Calculated properties

Nb4B2SnS (space group P-6m2), (11-20) surface, 8.2 Å film
functional: DFT-LDA
density of states N(E) averaged over approximately EF ± 0.2 eV: 0.631 states/eV per atom

Al₆RhIr₅(010) surface (space group No. 65), 12.7 Å thick film
functional: HISS
remark: doubtful: it includes the strain energy of another functional's geometry
surface energy γ: 2.22 J/m2

Pt₈Ta(001) surface (space group No. 139), 7.8 Å thick film
functional: DFT-LDA
remark: doubtful: it includes the strain energy of another functional's geometry
surface energy γ: 2.93 J/m2

Sr2Au3Bi (space group Fmmm), neutral Au vacancy (site 1 of 2), 36-atom cell, from the pure elements
functional: HSE06 hybrid DFT
remark: doubtful: it includes the strain energy of another functional's geometry
formation energy E_f: 0.93 eV

VFrN₂ (space group No. 227)
functional: HSE06 hybrid DFT
lattice parameter a: 8.322 angstrom

MgKRbH₄(100) surface (space group No. 107), 4.1 Å thick film
functional: sX-LDA
VBM depth below vacuum: 4.07 eV

chalcopyrite AlCuSe₂, substitutional ruthenium on the aluminum site (Ru_Al), 1-in-10 replacement
functional: HSEsol
net μ_spin per cell: 1 Bohr magnetons
max. atomic spin moment ms: 0.696 Bohr magnetons

Mn2CoO6 (space group C2/m), sheet, 1 layer
functional: HSEsol
remark: not the ground state
total magnetic moment per atom: 0.78 μB per atom

Co₄FeGe (space group No. 12)
functional: HSE06 hybrid DFT
remark: doubtful: it includes the strain energy of another functional's geometry
ΔHf: -0.05 eV/atom

Tl₂SeI₄(101) surface (space group No. 139), 17.6 Å thick film
functional: GGA-PBEsol
VBM depth below vacuum: 5.18 eV

TiWNb₂O₈ (space group No. 65)
functional: PET-OMAD-S (machine-learned potential)
modulus of rigidity (Hill average): 96.40 GPa
VRH-averaged elastic modulus E: 255.5 GPa
Poisson's ratio (Hill): 0.325
aggregate compressional wave velocity VP: 7.446 km/s
transverse sound velocity vt of the polycrystalline aggregate: 3.788 km/s
ΘD (elastic): 564.2 K

MoNb₃Ta(010) surface (space group No. 2), 10.3 Å thick film
functional: HISS+SOC
remark: doubtful: it includes the strain energy of another functional's geometry
surface energy γ: 2.67 J/m2